Q: What does GGA-PBEsol give for a thin film exposing the (11$\bar{2}$0) face of RuB (ruthenium boride) (thickness ~7 Å, Co replacing the outermost Ru atoms)?
A: The DOS near E$_{F}$ (about ±0.2 eV) is 0.477 states/eV per atom, the spin polarization near E$_{F}$ is -25.10 % and the highest spin moment of any atom is 0.515 μ_B.

Q: What does r2SCAN+rVV10 give for a neutral Se vacancy in CoSeBr in Pmmn (24-atom cell)?
A: The DOS near E$_{F}$ (about ±0.4 eV) is 0.328 states/eV per atom, the spin polarization near E$_{F}$ is -1.11 %, the M$_{tot}$ per cell is 6.025 μ_B and the highest spin moment of any atom is 2.149 μ_B.

Q: What does r2SCAN meta-GGA give for the (001) facet of Ba-Sr-Zn compound Ba$_{2}$Sr$_{2}$Zn in I4/mmm (13.4 Å thick)?
A: The mean nearest-neighbour distance is 3.791 Å, the height difference between the highest and lowest nuclei in the film is 10.55 Å and the minimum interatomic distance is 3.521 Å.

Task: estimate the GGA-PBEsol result for TbRu3B2 in P6/mmm.
Answer: DOS near E$_{F}$ (about ±0.4 eV) 1.303 states/eV per atom, spin polarization near E$_{F}$ -48.48 % and highest spin moment of any atom 5.974 μ_B